Calculated properties

compound & space group & system & theory & remark & surface energy per unit area [J/m²] \\
\hline
tetragonal W$_{3}$Cr$_{2}$ & P4/mmm & (110) face, 6.4 Å thick layer & DFT-HSE06 & doubtful: it includes the strain energy of another functional's geometry & 3.89 \\
EuCuGa3 & I4mm & (100) surface, 8.4 Å film & DFT-HSE06 & not the ground state; doubtful: it includes the strain energy of another functional's geometry & 0.97 \\
hexagonal Pt$_{2}$SnBi & P-6m2 & (11-20) face, 4.2 Å thick layer & DFT-r2SCAN & - & 0.58 \\
tetragonal MoCr$_{4}$ & I4/m & (100) face, 9.7 Å thick layer & r2SCAN+rVV10 & - & 3.80 \\